First-principles data

According to r²SCAN, InHfN2 in P4/mmm has a B0 of 208 GPa.
At the GGA-PBEsol level, HfIn2O5 in Cmcm shows a B0 of 158 GPa.
According to GGA-PBEsol, Pt5Ge in C2/m has a B0 of 247 GPa.
According to HISS, IrTa in I41/amd has a B0 of 319 GPa.
At the r²SCAN level, Sc4AsP2Te in Cmmm shows a B0 of 91 GPa.
According to GGA-PBEsol, AlGaNP in Pmc21 has a B0 of 122 GPa.
At the SevenNet-0 (machine-learned potential) level, CsTlIn2Cl4 in P2/m shows a B0 of 22 GPa.
According to SevenNet-0 (machine-learned potential), CaY2AlO in P4/mmm has a B0 of 84 GPa.
According to GGA-PBEsol, YZnGa in P63mc has a B0 of 83 GPa.
At the GGA-PBEsol level, Pd3Sr2 in Immm shows a B0 of 71 GPa.
According to GGA-PBEsol, GaZn3ScO6 in R3m has a B0 of 165 GPa.
According to GGA-PBEsol, Al3NbTi2 in Cmmm has a B0 of 132 GPa.